Computed values

DFT-PBE gives a sheet of Sb4S3Te3 (+0.5% biaxial strain in its plane) (remark: doubtful) an ionization potential of 5.95 eV. TPSS predicts that a two-dimensional (2D) nanosheet of SSb6Te8 (biaxially strained in plane by +1.6%) has an ionization potential of 5.01 eV. DFT-PBE gives a two-dimensional (2D) nanosheet of ordered MoS1.5Se0.5 (remark: doubtful) an ionization potential of 5.52 eV. DFT-PBEsol predicts that a sheet of HfZrSn2S8 has an ionization potential of 6.50 eV. DFT-PBEsol predicts that a sheet of FeAu2SiS4 has an ionization potential of 4.62 eV. DFT-PBEsol predicts that a two-dimensional (2D) nanosheet of CrPS4 has an ionization potential of 5.65 eV. HSE06@PBE gives a two-dimensional (2D) nanosheet of S3Sb4SeTe2 (in-plane uniaxial ε = +2.4%, ⊥ shortest lattice translation) (remark: doubtful) an ionization potential of 5.37 eV. revPBE predicts that a two-dimensional (2D) nanosheet of ordered W0.5Mo0.5S2 (biaxially strained in plane by +1.5%) has an ionization potential of 5.62 eV.